Simulation summary

crystal & case & theory & remark & final-state length of the newly formed Al–Cl bond [Å] \\
\hline
AlN(10$\bar{1}$0) with all top-layer Al and N atoms singly terminated by NH$_{2}$ and H, respectively & etch step *Al + *NH2 + HCl(g) → *Al-Cl + NH3(g) (HCl turning NH2 into NH3; once the site has reacted with 1 HCl), 0.93 nm² cell & r2SCAN+rVV10 & includes the relief of any strain from the step before & 2.31 \\